First-principles data

At the rev-vdW-DF2 level, the CH3C(CH2)CH3/W(110) adsorption system (remark: this method missed its lab check) shows an adsorption energy (negative if bound) of -1.70 eV and a formation energy (against CH4(g) and H2(g)) of 1.59 eV.

According to rev-vdW-DF2//r2SCAN+rVV10, AlCl3 adsorbed on α-quartz SiO2(10-10) with 7.6 vicinal silanols per nm² (molecular adsorption, coverage 0.76 nm⁻²) (remark: the same calculation in r2SCAN+rVV10 missed its lab check; counts from the monomer, though the vapour can be largely dimers) has an adsorption energy (negative if bound) of -1.54 eV.

According to r2SCAN+rVV10, CF4 adsorbed on bare CoSi2(111), ending in a Si-Co-Si trilayer (coverage 0.91 per nm², intact) (remark: not checked against measurements) has an adsorption energy (negative if bound) of -0.18 eV.

At the vdW-DF2 level, H(ads) on bare Ag(111), atomic adsorption (0.87/nm² coverage) (remark: the same calculation in r2SCAN+rVV10 missed its lab check) shows an adsorption energy (negative if bound) of -2.00 eV and an adsorption energy (against half a free H2 molecule) of 0.45 eV.

According to rev-vdW-DF2, AlH2(Me-amd) adsorbed on Al/Co-terminated CoAl(110) (Me-amd: N,N'-dimethylacetamidinate) (remark: this method missed its lab check) has an adsorption energy (negative if bound) of -3.72 eV and a formation energy (against Al(s), CH4(g), NH3(g) and H2(g)) of 0.39 eV.

According to r2SCAN+rVV10, SiMe3(NEt2) adsorbed on hydroxylated anatase TiO2(001), with 4.7 terminal OH per nm² (coverage 0.78 per nm², intact) (remark: not checked against measurements; the real surface's reconstruction is left out; at best metastable, as a reacted form is lower in r2SCAN+rVV10) has an adsorption energy (negative if bound) of -0.78 eV.

At the r2SCAN+rVV10 level, NbCl5 on fluorinated α-Al2O3(0001) with 15.3 bridging F/nm² (molecular adsorption, coverage 0.73 nm⁻²) (remark: not checked against measurements) shows an adsorption energy (negative if bound) of -0.39 eV.

At the r2SCAN+rVV10 level, AlCl3 on an otherwise clean Nb(110) surface (molecular adsorption, coverage 0.81 nm⁻²) (remark: this method missed its lab check; counts from the monomer, though the vapour can be largely dimers; at best metastable, as a reacted form is lower in r2SCAN+rVV10) shows an adsorption energy (negative if bound) of -2.70 eV.

At the r2SCAN+rVV10 level, AlMe3 adsorbed on Co(0001), with a full layer of H in fcc hollows (molecular adsorption, coverage 1.19 nm⁻²) (remark: not checked against measurements; counts from the monomer, though the vapour can be largely dimers) shows an adsorption energy (negative if bound) of -0.59 eV.

At the r2SCAN+rVV10 level, trimethyl(pyrrolidino)silane adsorbed on Ru(0001), with a full layer of H in fcc hollows (molecular adsorption, coverage 0.99 nm⁻²) (remark: not checked against measurements) shows an adsorption energy (negative if bound) of -0.80 eV.

According to rev-vdW-DF2, Pt(MeCp)Me3 adsorbed on bare NiAl(110) (molecular adsorption, coverage 1.08 nm⁻²) (remark: the same calculation in r2SCAN+rVV10 missed its lab check) has an adsorption energy (negative if bound) of -0.64 eV.

According to RPBE-D3//r2SCAN+rVV10, RuO4 adsorbed on 4H-SiC(0001) with monolayer H termination of the top Si atoms (molecular adsorption, coverage 1.02 nm⁻²) (remark: not checked against measurements; at best metastable, as a reacted form is lower in r2SCAN+rVV10) has an adsorption energy (negative if bound) of -0.33 eV.